Simulation summary

trigonal HfS₂(0001)/hexagonal WSe₂(0001), fit 2
functional: r²SCAN+rVV10 with HSE06 band edges
valence band offset ΔEv (positive if lower in the substrate): -1.68 eV
conduction band offset ΔEc (positive if lower in the substrate): -1.25 eV

cubic PbS(110)/cubic Lu₂Sn₂O₇(110)
functional: r²SCAN+rVV10 with HSE06 band edges
valence band offset ΔEv (positive if lower in the substrate): 3.49 eV
conduction band offset ΔEc (positive if lower in the substrate): -0.519 eV